Calculations on CaO3 in Aea2 with r²SCAN yield a shear modulus μ of 29 GPa and a modulus of elasticity of 78 GPa.
Calculations on C40 niobium digermanide with r²SCAN yield a shear modulus μ of 117 GPa and a modulus of elasticity of 280 GPa.
Calculations on Ga5As3Se3 in Pmm2 with r²SCAN yield a shear modulus μ of 31 GPa and a modulus of elasticity of 77 GPa.
With r²SCAN, we obtain for Sr3MoO6 in Cmc21 a shear modulus μ of 20 GPa and a modulus of elasticity of 52 GPa.
Calculations on Zr3O in R32 with r²SCAN yield a shear modulus μ of 67 GPa and a modulus of elasticity of 173 GPa.
With r²SCAN, we obtain for TbCu₆Al₆ in Immm, no. 71 a shear modulus μ of 85 GPa and a modulus of elasticity of 208 GPa.
With r²SCAN, we obtain for Mg₂GeSiN₄ in I4̄2m, no. 121 a shear modulus μ of 96 GPa and a modulus of elasticity of 246 GPa.
With r²SCAN, we obtain for half-Heusler TaCoSn in F-43m a shear modulus μ of 96 GPa and a modulus of elasticity of 243 GPa.